Calculated properties

AcSb (Fm-3m, no. 225); r2SCAN meta-GGA; energy of formation: -1.52 eV per atom
6H-GaAs (P63mc); r2SCAN+rVV10; energy of formation: -0.44 eV per atom [measured: GaAs (F-43m): formation enthalpy = -17 kcal/mol (298 K)]
FeGeSi$_{30}$ (P1, no. 1); r2SCAN meta-GGA; energy of formation: 0.08 eV per atom
WB4 (P63/mmc); r2SCAN meta-GGA; energy of formation: -0.24 eV per atom
Ag$_{2}$Ge$_{2}$Sb$_{2}$Se$_{5}$S (P2$_{1}$, no. 4); r2SCAN meta-GGA; energy of formation: -0.18 eV per atom
Ra$_{3}$Pd$_{2}$S (Cmmm, no. 65); r2SCAN meta-GGA; energy of formation: -1.03 eV per atom
SrAlO$_{3}$ (Pm-3m, no. 221); r2SCAN meta-GGA; energy of formation: -2.86 eV per atom
LiY$_{3}$Se$_{4}$ (I4/mmm, no. 139); LAK; energy of formation: -1.86 eV per atom